Simulation summary

PbCd<sub>5</sub>Te<sub>6</sub> (No. 146) | mBJ | hole effective mass (harmonic mean over directions): 0.902 m_0
CuTa<sub>2</sub>Sb<sub>3</sub> (No. 115) | DFT-HSE06 | calculated E<sub>gap</sub>: 0.00 eV
trigonal Zr2SSeTe2 (P3m1) | DFT-PBEsol | density of states within about 0.2 eV of the Fermi energy: 0.493 states/eV per atom
BaAl<sub>2</sub>C<sub>2</sub> (No. 164) | PET-MAD-S 1.6 (machine-learned potential) (remark: without LO-TO splitting) | highest-frequency Γ mode without LO–TO splitting: 574 1/cm
Zr<sub>4</sub>W<sub>4</sub>Al<sub>3</sub>Ga (No. 38) | HSE12+SOC | cell volume per atom: 18.0 Å³/atom
ordered Sb<sub>2</sub>S<sub>2.5</sub>Te<sub>0.5</sub> (No. 12) | HSE03 | calculated E<sub>gap</sub>: 0.00 eV
PbSbO<sub>2</sub>Br (No. 107) | DFT-PBEsol | cell volume per atom: 19.1 Å³/atom
Ba<sub>2</sub>SnPbO<sub>6</sub> (No. 225) | SevenNet-l3i5 (machine-learned potential) | Voigt–Reuss–Hill shear modulus: 73.40 GPa | E<sub>Hill</sub>: 184.2 GPa | largest normal-mode wavenumber at the simulation cell's Brillouin-zone center: 650.9 1/cm | ν<sub>VRH</sub>: 0.255 | aggregate compressional wave velocity V<sub>P</sub>: 5.491 km/s | transverse elastic wave velocity in the polycrystal: 3.150 km/s